Calculations on the (Si_Zr–Nb_Zr) defect complex in monoclinic zirconium dioxide (P2_1/c) (charge -1, spin 1, about C1 symmetry, nucleus: Nb with 7 O at 2.15 to 2.30 Å, part of the defect and with the most spin) with r²SCAN on HSE06 geometries (remark: transition-metal guests' couplings missed their lab check; the orbital term is left out, and may be large; in a test radical the isotropic part was over 25% off the all-electron value) yield an axial part (A∥ − A_iso)/2 of the niobium-93 hyperfine tensor of 24.1 MHz. Calculations on Nb_Si in 4H-silicon carbide (P6_3mc) (4H polytype, charge -1, spin 1, on the quasi-cubic site of Si, about C3v symmetry, nucleus: Nb with 5 C at 2.08 to 2.78 Å, part of the defect and with the most spin) with DD-PBE0 on HSE06 geometries (remark: transition-metal guests' couplings missed their lab check; the orbital term is left out, and may be large) yield an axial part (A∥ − A_iso)/2 of the niobium-93 hyperfine tensor of 21.6 MHz. With r²SCAN on HSE06 geometries, we obtain for Nb_Al in α-aluminum oxide (charge -1, spin 3/2, about C3 symmetry, nucleus: Nb with 6 O at 2.11 to 2.16 Å, part of the defect and with the most spin) (remark: transition-metal guests' couplings missed their lab check; the orbital term is left out, and may be large; in a test radical the isotropic part was over 25% off the all-electron value) an axial part (A∥ − A_iso)/2 of the niobium-93 hyperfine tensor of 0.55 MHz. Calculations on the (Sn_Hf–Nb_Hf) defect complex in m-hafnia (charge 0, spin 1/2, about C1 symmetry, nucleus: Nb with 7 O at 1.98 to 2.27 Å, part of the defect and with the most spin) with PBEsol on HSE06 geometries (remark: transition-metal guests' couplings missed their lab check; the orbital term is left out, and may be large) yield an axial part (A∥ − A_iso)/2 of the niobium-93 hyperfine tensor of 91.4 MHz.